Relaxed structures from a DFT study of the gas-phase protolysis VOCl3 + HN(CH3)2 → VO(N(CH3)2)Cl2 + HCl

They can include metastable forms and fragments. Learned potentials proposed many of the starting structures.

The reactants' complex (2 C, 3 Cl, 7 H, 1 N, 1 O and 1 V atoms, singlet), relaxed in ωB97X-D3(BJ):
15
pbc="F F F"
V -0.155 -1.304 -1.221
Cl -1.054 -2.068 0.64
Cl -0.506 0.317 -2.708
Cl -1.112 -2.799 -2.474
O 1.332 -1.673 -1.244
C -0.98 1.182 0.481
H -0.708 2.137 0.959
H -1.629 1.379 -0.382
H -1.514 0.553 1.203
N 0.23 0.468 0.029
H 0.688 1.054 -0.665
C 1.176 0.236 1.137
H 0.715 -0.441 1.867
H 1.429 1.188 1.631
H 2.089 -0.231 0.746
